P1 Te5 Zr4 [C2/m] | r2SCAN+rVV10 | zz component of the P electric-field-gradient tensor in its principal axis system -1.15 ×10²¹ V/m² | EFG asymmetry (P) 0.32
As1 Bi2 Rh3 [Cmc21] | r2SCAN meta-GGA | Rh 4d partial density of states at the Fermi level per eV per Rh atom 0.61 | Bi 6s partial density of states at the Fermi level per eV per Bi atom 0.062 | Bi 6p partial density of states at the Fermi level per eV per Bi atom 0.35 | As 4s partial density of states at the Fermi level per eV per As atom 0.045 | As 4p partial density of states at the Fermi level per eV per As atom 0.24
Ir1 Ru1 V1 Zn1 [F-43m] | r2SCAN meta-GGA | elastic shear modulus 124 GPa | E 321 GPa | Poisson's ratio 0.30 | calculated density 12.7 g cm⁻³ | incompressibility K 265 GPa | universal anisotropy index A^U 0.09
Bi2 In1 La6 Te3 [C2/m] | r2SCAN+rVV10 | calculated band gap including spin-orbit coupling 0.00 eV
B2 O6 Pa1 Tl1 [C2/c] | r2SCAN meta-GGA | Tl 6s orbital occupancy per atom 1.9 | thallium 6s band centre (filled states only, valence band top at zero) -2.08 eV | Tl 6p orbital occupancy per atom 0.4 | thallium 6p band centre (filled states only, valence band top at zero) -2.43 eV | Pa 6d orbital occupancy per atom 1.6 | protactinium 6d band centre (filled states only, valence band top at zero) -3.67 eV
Sc8CP3Se4 [R-3m] | r2SCAN meta-GGA | interband contribution to ε2 at 0.5 eV 6.2 | interband contribution to ε2 at 0.75 eV 3.4 | interband contribution to ε2 at 1 eV 2.3 | interband contribution to ε2 at 1.25 eV 2.6 | interband contribution to ε2 at 1.5 eV 3.2 | interband contribution to ε2 at 2 eV 6.7
Bi2 Sb2 Se3 Te3 [R3m] | r2SCAN+rVV10 shifted to the HSE06 gap | long-wavelength refractive index 4.87 | optical dielectric constant 23.7 | refractive index at a wavelength of 589 nm 5.98 | long-wavelength birefringence 0.387 | Δn at 589 nm 0.311 | threshold energy for direct absorption of 1 per micrometer 0.74 eV
Sr2Zn3In4Sn [P-4m2] | r2SCAN meta-GGA | plasma frequency ωp 4.42 eV | rms band velocity at the Fermi level 8.41 ×10⁵ m/s | ρλ 22.9 ×10⁻¹⁶ Ω m² | lowest plasma frequency ωp 1.97 eV | maximum plasma energy ħω_p 5.23 eV | figure of merit ρλ along the optimal transport axis 16.9 ×10⁻¹⁶ Ω m²